First-principles data

Formula  Space group  Functional  Result
orthorhombic Ag1 La1 Se3 Sn1  Pnma, orthorhombic  r²SCAN+rVV10  mean Ag Bader volume 20.3 Å^3; mean La Bader volume 22.2 Å^3; mean Sn Bader volume 24.7 Å^3; mean Se Bader volume 29.9 Å^3
monoclinic Na6 Si2 Zn1  C2/m, monoclinic  r2SCAN meta-GGA  mean Na Bader volume 11.9 Å^3; mean Zn Bader volume 32.2 Å^3; mean Si Bader volume 57.7 Å^3